ScIn3Bi2O4 (Amm2) was studied in hybrid DFT (HSE06) (remark: doubtful: the cell and its end members may not have kept one structure), where its energy of mixing from Sc2BiO2 and In2BiO2 in the I4/mmm structure equals 4.069 meV/atom.